ScSbV2O8 [P2] was studied in DFT-PBEsol (remark: doubtful), where its electron effective mass equals 2.47 m_e.

Within DFT-r2SCAN, ordered Hg0.2Zn0.8S0.8Te0.2 [R3m] is found to have an electron effective mass of 0.14 m_e.

Within DFT-PBEsol, AlAcLi2Te2SeS [Cm] is found to have an electron effective mass of 0.57 m_e.

Within mBEEF, BiMoN3 [Cmcm] is found to have an electron effective mass of 0.38 m_e.

Within r2SCAN+D3(BJ)-ATM, Bi3AsO4F4 [P1] is found to have an electron effective mass of 0.68 m_e.

MgZn3Se3Te [P3m1] was studied in WC, where its electron effective mass equals 0.10 m_e.

Within optB88-vdW, NaAcPb2S4 [I4/mmm] is found to have an electron effective mass of 0.18 m_e.

Within DFT-HSE06, Sr3As2 [P-3m1] (remark: doubtful: it relaxed to a cell whose proportions differ from the given one's by over 8%) is found to have an electron effective mass of 0.17 m_e.

CdSrBaSb2 [Cm] was studied in rMGGAC, where its electron effective mass equals 0.33 m_e.

Within DFT-r2SCAN, Ag5Ba2SbSe5S [Cm] is found to have an electron effective mass of 0.52 m_e.

Within DFT-r2SCAN, CsYSe2 [P-3m1] is found to have an electron effective mass of 0.51 m_e.

BaCdMgTe3 [Cmcm] was studied in r2SCAN+D3(BJ)-ATM, where its electron effective mass equals 0.29 m_e.

Mg4Cu4AsP3 [I4mm] was studied in DFT-HSE06, where its electron effective mass equals 0.42 m_e.

MgBaTe2 [R-3m] was studied in WC, where its electron effective mass equals 0.39 m_e.

LaSrAsS [R3m] was studied in DFT (LDA), where its electron effective mass equals 0.33 m_e.

ZrTlLiF6 [P312] was studied in DFT-r2SCAN, where its electron effective mass equals 1.20 m_e.

ordered Cd0.25Mg0.75S0.75Se0.25 [Pmm2] was studied in HLE17, where its electron effective mass equals 0.31 m_e.

Within DFT-r2SCAN, CuSiAsS [R3m] is found to have an electron effective mass of 0.25 m_e.

Ca6S5Se [C2/m] was studied in DFT-PBEsol (remark: doubtful), where its electron effective mass equals 0.39 m_e.

Ga2SiS [I-42d] was studied in GAM, where its electron effective mass equals 0.12 m_e.

Within rMS-RPBEl, LuAcNa2S4 [P2/m] (remark: doubtful) is found to have an electron effective mass of 0.59 m_e.

PbZrSr2O6 [Pm] was studied in DFT-PBEsol, where its electron effective mass equals 0.64 m_e.

AuRbCsAs [Ama2] was studied in DFT-r2SCAN (remark: doubtful), where its electron effective mass equals 0.52 m_e.

Ga3Al2PAs4 [R3m] was studied in DFT-HSE06, where its electron effective mass equals 0.15 m_e.

Within SOGGA, NaSrP [R-3m] is found to have an electron effective mass of 0.18 m_e.

Within AM05, Sb2ScAlO6 [R3m] is found to have an electron effective mass of 0.53 m_e.

Within DFT-PBEsol, HfTi2Pt4Sb4 [I-42m] is found to have an electron effective mass of 0.80 m_e.

Within DFT-r2SCAN, InCuCl4 [I-4] is found to have an electron effective mass of 0.51 m_e.

Within DFT-r2SCAN, SrCuP [F-43m] is found to have an electron effective mass of 0.11 m_e.

Mg3ZnGe4As8 [P1] was studied in DFT-PBEsol, where its electron effective mass equals 0.06 m_e.

Within DFT-HSE06, ordered Hf0.5Zr0.5SnS4 [I-4m2] (remark: doubtful) is found to have an electron effective mass of 0.19 m_e.

KLiMgSe2 [I-4m2] was studied in vdW-DF-cx, where its electron effective mass equals 0.24 m_e.